{"compound": "GaPAs (As content 25.5%)", "space_group": "F4̄3m", "system": "random mixed crystal", "method": "HSE06", "computed SOC-corrected band gap [eV]": 2.11, "computed minimum vertical gap between the valence and conduction bands [eV]": 2.40, "computed bandgap bowing coefficient b [eV]": 0.20}
{"compound": "AlSb0.491P0.509", "space_group": "F-43m", "system": "random alloy", "method": "HSE06", "computed SOC-corrected band gap [eV]": 1.55, "computed bandgap bowing coefficient b [eV]": 1.58, "Eg bowing b including spin-orbit effects [eV]": 1.63}
{"compound": "V₃Ag₂TeS₆", "space_group": "Pm", "method": "r²SCAN", "computed SOC-corrected band gap [eV]": 0.00}
{"compound": "BaZr₀.₆₁₉Ti₀.₃₈₁O₃", "space_group": "Pm3̄m", "system": "random mixed crystal", "method": "HSE06", "computed SOC-corrected band gap [eV]": 4.13, "computed minimum vertical gap between the valence and conduction bands [eV]": 4.42, "computed bandgap bowing coefficient b [eV]": -0.10}